Calculated properties

Calculations on orthorhombic Sb₂SeSI₂ in No. 31 with PBEsol0 (remark: doubtful: it includes the strain energy of another functional's geometry) yield an energy relative to the composition-weighted average of SbSI and SbSeI in their P21/m forms of 2.089 meV/atom.